Computed values

compound, symmetry, case, method, result
Rh4Pd, -, "(001) film, about 14 Å thick ({110} on the underlying cubic axes), with Co for the outermost Rh", HSE06, density of states within about 0.2 eV of the Fermi level 0.488 states/eV per atom; spin polarisation near the Fermi level -44.36 %; largest spin moment on one atom 2.428 μB
SrCuS2, Cmcm, -, PBEsol, density of states within about 0.2 eV of the Fermi level 0.142 states/eV per atom
Nb2Co2In, P4/mbm, -, HSE06, density of states within about 0.2 eV of the Fermi level 0.556 states/eV per atom
BaRh2In, R-3m, "(10-10) surface, 8.0 Å film", r2SCAN, density of states within about 0.2 eV of the Fermi level 0.574 states/eV per atom
V4Rh5, -, "(100)-oriented film, thickness ≈ 8 Å, indexed as {110} in the underlying cubic cell, Ru substituted for the outermost Rh", HSE06, density of states within about 0.2 eV of the Fermi level 0.553 states/eV per atom
Sc5Rh4Sn, P4/mmm, "(110) surface, 8.9 Å film", PBEsol, density of states within about 0.2 eV of the Fermi level 0.732 states/eV per atom
Ta4FeZn, P4/mcc, "(101) surface, 3.9 Å film", LDA, density of states within about 0.2 eV of the Fermi level 1.153 states/eV per atom
SrAgAl2Si (010) surface, Imm2, film thickness 8.8 Å, v2-sregTM, density of states within about 0.2 eV of the Fermi level 0.328 states/eV per atom